## H_i near the m-HfO₂(001)/a-SiO₂ interface, on the a-SiO₂ side, 0.9 Å from interface 1, bonds: 1 O at charge +1, 1 Si at charge -1
HISS results
remark: one site in one model; shallow levels aren't counted
stable charge with the Fermi level at the VBM of monoclinic HfO2: 1 e
stable charge with the Fermi level at the CBM of monoclinic HfO2: -1 e